Computed values

one Rh atom on free-standing graphene with a six-atom hole (one ring) whose 6 rim atoms each carry one H / RPBE on r2SCAN+rVV10 geometries (remark: not checked against measurements) / cross-layer diffusion barrier starting at the landing site 0.94 eV